Compound	System	Method	Remark	Result
amorphous-phase Zr₂Al₂O₇	one H2 molecule	transition-state theory on PBE0-D3(BJ) on r2SCAN+rVV10 geometries	not checked against measurements; a learned potential made the glass; for the intact gas, which may also react with the glass; uncertain by an order of magnitude or more; a real film may be far more permeable; in some cells one of the path's saddles is unconfirmed, so the barrier may be too low, or a lower path may be missing, or the gas reacts beyond the saddle, or the gas only turns or shifts at the saddle	log10 of the permeability coefficient in mol/(m·s·Pa) at infinite dilution and 25 °C, median over 5 simulation cells -50.7; log10 of the permeability coefficient in mol/(m·s·Pa) at infinite dilution and 200 °C, median over 5 simulation cells -37.1; log10 of the permeability coefficient in mol/(m·s·Pa) at infinite dilution and 400 °C, median over 5 simulation cells -30.2
α-gallium nitride	defect pair of a gallium vacancy defect and indium on the gallium site, charge 0, spin 3/2, about Cs symmetry, nucleus: Ga with 4 N at 1.93 to 1.94 Å, 3.91 Å from the atom with the most spin, mean of 2 alike	PBEsol on HSE06 geometries	the isotropic part lacks core polarization	⁶⁹Ga isotropic hyperfine coupling -27.1 MHz; ⁶⁹Ga anisotropic hyperfine parameter b (A∥ = a + 2b) 1.26 MHz
an N dangling bond (backed by three Ga) with added H near the interface of Si3N4 on GaN(1-100)	0.8 Å into the GaN from interface 1	r2SCAN	one site in one model; the carrier is trapped on other atoms nearby; a lower structure may be missing; not checked against measurements	passivation reaction energy relative to H₂ molecules, with the Fermi level at GaN midgap (negative if exothermic) -2.23 eV
amorphous In-Zn oxide (In:Zn = 5:1)	O atom (bonded to 3 In and 1 Zn; 2.61 Å from the defect) at an O vacancy with one H 4.1 Å away (charge +1; as H on metal; the missing O was bonded to 4 In; the metals nearest to the vacant site are In at 2.2 Å, In at 2.3 Å, In at 2.5 Å, In at 2.7 Å and Zn at 2.9 Å)	r2SCAN	such values missed their lab check; a learned potential made the glass	nuclear quadrupole coupling constant C_Q of ¹⁷O -1.42 MHz; EFG tensor asymmetry 0.63